r2SCAN gives substitutional Cl on Mo sites at the MoSi₂(110)/TiN(111) interface (tetragonal MoSi₂, Ti-terminated TiN) (one solute atom per 0.71 nm², matched at 4:9 surface cells, rotated by 0.1°, TiN strained by 0.9% and 0.6%) (remark: not checked against measurements; an idealized interface, with no sites tried inside the TiN; the conductor would break within itself first) an E_seg at the TiN fracture surface vs. a bulk MoSi₂ substitutional site (negative = bound) of -8.68 eV.